First-principles data

NiCl₂(101̄4), reaction Ni(hfac)2* → Ni vacancy + Ni(hfac)2(g) at a top Ni atom (originally bonded to 5 Cl), 1.44 nm^2 surface supercell / r2SCAN+rVV10 (remark: not checked against measurements; a structure isn't fully relaxed; another spin state is close in energy; crowded by its periodic images) / desorption energy (E_des) of the etch product 2.12 eV
Si, hydrogen interstitial (Hᵢ), N_defect = 1e20 cm^-3, charge state +1, free-carrier scattering omitted / PBEsol (partly with r2SCAN force constants) + T-matrix and Boltzmann transport (remark: the same calculation in r2SCAN missed its lab check on dopants that give free carriers; rough, as an atom is too loosely held to be harmonic; rough, as it relaxed to another structure than r2SCAN's; that move may be an artifact of one k-point; rough, as its distortion may be an artifact of one k-point) / lattice thermal conductivity (LTC) at T = 200 K 148 W/m-K / lattice thermal conductivity (LTC) at T = 400 K 67.7 W/m-K / lattice thermal conductivity (LTC) at T = 600 K 44.3 W/m-K
clean Ir(111), C atom (in C9H15Pt; bonded to 2 H and C, and to Ir of the surface) of the adsorbed product of the step Pt(MeCp)Me3 → C9H15Pt* + H* (Pt(MeCp)Me3 dissociates at a C-H bond of the ring's methyl), θ = 0.98 nm⁻² / PBEsol ΔSCF on r2SCAN+rVV10 geometries (remark: its lab check passed, but had no case like this; the product may have lower forms) / C 1s XPS peak position on a Fermi-referenced binding-energy scale calibrated with one measured line 283.87 eV
bare anatase TiO2(101), ordered monolayer of the carboxylic acid C7H6O2 (R-COOH → RCOO* + H*, R = phenyl, H* on a surface anion), 2.58 molecules per nm², 1 per cell / BEEF-vdW on rev-vdW-DF2 geometries (remark: this kind of calculation missed its lab check; such changes were mostly too negative) / work function shift ΔΦ on coating (vacuum-level step, excluding band bending) -1.40 eV
YPdTl [P6̄2m, No. 189], DFT-r2SCAN optimised crystal structure / r2SCAN + SOC + Boltzmann transport with a constant relaxation time (remark: the same calculation in r2SCAN missed its lab check on Hall coefficients for a constant mean free path; a component's sign depends on the scattering that is assumed; so anisotropic that a polycrystal's value can lie far from the mean) / initial slope dρ_H/dB of the ordinary Hall resistivity for B ∥ a at 295 K (negative if electron-like) 1.43 ×10⁻¹⁰ m³/C / 295 K low-field ordinary Hall coefficient (B along c, electrons negative, holes positive) 12.7 ×10⁻¹⁰ m³/C / 295 K ordinary Hall coeff. (low field, avg. over directions, − for electrons, + for holes) 5.19 ×10⁻¹⁰ m³/C
decomposition of adsorbed CCNC to adsorbed C2 and adsorbed CN on Al/Co-terminated CoAl(110) / optB88-vdW//rev-vdW-DF2 (remark: the same calculation in rev-vdW-DF2 missed its lab check) / ETS − EIS, with the adsorbed reactant as initial state 0.69 eV
Ta,N-codoped t-Hf₀.₅Zr₀.₅O₂ (P42/nmc) with 3.12% Ta on the cation sublattice and 1.56% N on the anion sublattice, relaxed lattice parameters and positions (zero stress), one Zr₁₆Hf₁₅TaO₆₃N SQS, no configurational averaging / r2SCAN+rVV10 / effective coordination number of Ta 4.6 / mean Ta bond length 1.957 angstrom / effective coordination number of Hf 6.6 / mean Hf bond length 2.137 angstrom / effective coordination number of Zr 6.7 / mean Zr bond length 2.156 angstrom
bilayer of α-In2Se3-type Ga2Se3 (fourfold side down) in AbBcA CaAbC stacking, bottom-up stacking notation, uppercase anions / LDA (remark: not checked against measurements; rough, as the gap is nearly or fully closed) / energy of the valence band top measured from the vacuum level above -6.172 eV / conduction band minimum relative to the top vacuum level -6.104 eV
gas-phase dissociative electron attachment e⁻ + Ga(SMe)3 → Ga(SMe)2⁻ + SMe / PBE0-D3(BJ)//ωB97X-D3(BJ) (remark: not checked against measurements) / reaction threshold energy from thermochemistry at 0 K 1.13 eV
monoclinic HfO₂, chromium substituting for hafnium (Cr_Hf), charge +2, spin 1, about C1 symmetry, nucleus: O with 1 Cr at 1.76 Å and 2 Hf at 2.16 to 2.19 Å, 1.76 Å from the atom with the most spin / PBEsol on HSE06 geometries (remark: a lower, rearranged state exists; not a gapped ground state in this method) / ¹⁷O A_iso 1.12 MHz / uniaxial hyperfine constant b of the oxygen-17 nucleus (A∥ = a + 2b) -6.16 MHz / nuclear quadrupole coupling constant of ¹⁷O -2.60 MHz / atomic spin population (Voronoi partitioning) 0.058 electrons
BH₃ on Ru(0001) in the presence of preadsorbed acac (2.5 ligands/nm²), 1.59 nm² cell, acac: acetylacetonate / r2SCAN+rVV10//rev-vdW-DF2 (remark: the same calculation in rev-vdW-DF2 missed its lab check on clean surfaces) / ΔE_ads (negative for stable adsorption) -3.22 eV
the reactant complex of the gas-phase abstraction RhH(CO)4 + CH3 → Rh(CO)4 + CH4, doublet / ωB97X-D3(BJ) / d(Rh–H) for the bond broken by the reaction 1.58 angstrom / MBO of the Rh–H bond that breaks in the reaction 0.77 / separation of the carbon and hydrogen atoms between which the reaction forms a bond 2.72 angstrom / Mayer bond order of the new C–H bond made by the reaction 0.00
Hf(NMe2)4 adsorbed on Si0.5Ge0.5(100), with OH on each dimer's Si and H on its Ge, on alternate sides of the row, coverage 0.82 per nm², reacted: HfC8H25N4 (with H from the surface, on O) / r2SCAN+rVV10 (remark: not checked against measurements; one random arrangement of the alloy; other products may be lower) / adsorption energy of the reacted state relative to the gas-phase molecule (negative if exothermic) -2.48 eV
amorphous ternary oxide containing gallium and zinc in a mole ratio of 1 to 5, Zn atom (bonded to 4 O at 1.92 to 2.01 Å), defect-free quenched configuration #1 / LAK on r2SCAN geometries (remark: such values missed their lab check; a learned potential made the glass; the sign means little, as η is near 1) / ⁶⁷Zn quadrupolar coupling constant C_Q 15.7 MHz
OH-terminated SiO₂(101) (α-cristobalite, single silanols, 4.9 OH nm⁻²), etch step (*O)3SiH + HF(g) → (*O)2SiHF + *OH (HF breaking the Si-O back bond), supercell cross-section 1.63 nm² / HSE06-D3(BJ)//r2SCAN+rVV10 (remark: not checked against measurements) / ΔE_ads prior to reaction (< 0 when bound) -0.64 eV / product energy minus the sum of the isolated reactant energies 0.09 eV / reaction energy at the most favourable site found (product relative to separated reactants) -0.33 eV
InP, at 300 K within the relaxation time approximation / r2SCAN + Boltzmann transport (3- and 4-phonon and isotope scattering) / phonon frequency at 10% thermal conductivity accumulation 0.50 THz / phonon frequency at 50% thermal conductivity accumulation 1.5 THz / phonon frequency at 90% thermal conductivity accumulation 2.7 THz
CH₂N* on Al-terminated θ-CuAl₂(001) with 8.2 N* per nm² already present, cell cross-section 1.46 nm^2 / rev-vdW-DF2 (remark: this method missed its lab check on clean surfaces; the surface itself rearranges; the layer rearranges into a higher form than its reference, and a lower one may exist; the search may have missed a lower arrangement of the layer; may include a further rebuilding of the surface) / formation energy referenced to gas-phase CH₄, NH₃ and H₂ 0.11 eV / adsorption energy relative to that on the clean surface (positive = destabilized) -0.40 eV
a-SiBCN containing 8 at.% H (Si₂₈B₂₄N₅₄C₈H₁₀ cell), reaction B-C + HF → B-F + H-C of one molecule with one B-C bond, single representative site, B-C length 1.61 Å, attacked B coordination 2 N + 1 C, leaving C coordination 1 B + 3 Si, angles at C of 102, 110 and 132 deg to the bond / r2SCAN+rVV10 (remark: the glass is a bond-switching model; this glass's gap and easiest reactions may be those of defects) / change in zero-point energy on forming the prereaction complex from the gas-phase molecule and the empty glass 0.07 eV / zero-point energy (ZPE) contribution to the transition state energy, referenced to the isolated molecule and the empty glass -0.05 eV / ΔZPE of reaction (vs. free molecule + bare glass) 0.12 eV
amorphous InGaZnO₄ surface bearing 6.9 OH per square nanometre, etch step *Zn + *OH + HF(g) + H2O(g) → *Zn-F + H2O(g) + H2O(g) (HF turning OH into H2O, with H2O as the proton's relay, with its F going to Zn), 1.16 nm^2 surface supercell / r2SCAN+rVV10 (remark: not checked against measurements; one patch of a glass that a learned potential made; the surface is metastable, as it has a lower form) / coadsorption energy of the two molecules before reaction (negative = bound) -1.83 eV / reaction energy from the separated reactants to the separated products 0.83 eV / reaction energy from the separated reactants to the separated products, at the best site found -0.33 eV / reaction energy to the adsorbed products, referenced to the separated reactants, excluding desorption -1.59 eV
gas-phase reaction MoOF4 + Si(NH2)4 → Mo(OSi(NH2)3)(NH2)F4, second reactant: a molecular model of an amino group; surface modeled: silicon nitride / ωB97X-D3(BJ) / Hirshfeld charge of Mo in the first reactant 1.13 e / R_Si–N (reacting bond in reactant 2) 1.72 angstrom / Mayer bond order (MBO) of the reactive Si–N bond in the second reactant 1.18 / Hirshfeld charge on Si in the second reactant 0.46 e
Al-terminated Al₃Ti(110) slab with adsorbed cyclo[CCHCHCHCHCH] / RPBE//rev-vdW-DF2 (remark: the same calculation in rev-vdW-DF2 missed its lab check) / E_f (vs. CH₄(g), H₂(g)) 7.76 eV
carbon-doped oxide (SiCOH) with one CH3 per Si (amorphous Si₂₂C₂₂O₃₃H₆₆ model), reaction Si-CH3 + NH3 → Si-NH2 + CH4 of one molecule with one Si-CH3 bond, at one 1.84 Å Si–C linkage selected for a low-energy saddle point, target Si bonded to 3 O and 1 C, leaving C to 3 H and 1 Si, with Si–C–X angles of 111°, 111° and 112° / transition-state theory on r2SCAN+rVV10 (remark: not checked against measurements; the glass is a bond-switching model; no tunnelling or back reaction) / log10 of the attempt frequency in s⁻¹ at 25 °C, including the zero-point energy factor 13.9 / log₁₀ of the elementary-step rate constant in s⁻¹ once the molecule has reached the bond, at 400 °C -2.2 / log10 of the reaction rate per bond in s⁻¹ at 400 °C, in equilibrium with the gas at 1 bar -6.7 / log10 of the attempt frequency in s⁻¹ at 400 °C, including the zero-point energy factor 12.7 / log₁₀ of the elementary-step rate constant in s⁻¹ once the molecule has reached the bond, at 900 °C 3.8 / log10 of the reaction rate per bond in s⁻¹ at 900 °C, in equilibrium with the gas at 1 bar -1.2
the aqueous cleavage of the Ge-H bond of GeH(SiH3)2-H (a cluster model of SiGe) by HF, 3 further explicit waters, etchant at 1 mol/L, direct path with no adduct / B3LYP-D4/C-PCM (remark: this method missed its lab check; ωB97M-V's barriers for Ge and SiGe are far above those from measured etch rates) / ΔG at 25 °C from the lower to the upper of the two points defining the ωB97M-V barrier 145.6 kJ mol⁻¹
aqueous-phase oxidation of Si(GeH₃)₃-GeH₃ (a cluster representing SiGe) at the Si-Ge bond by the HO₂⁻ ion, 3 additional explicit water molecules, 1 M etchant, stepwise oxidation / PBE0-D3(BJ)/SMD//B3LYP-D4 (remark: this method missed its lab check; the change with temperature is unreliable; ωB97M-V's barriers for Ge and SiGe are far above those from measured etch rates) / log10 of the per-bond transition state theory rate in s⁻¹ at 80 °C in 1 M etchant 2.0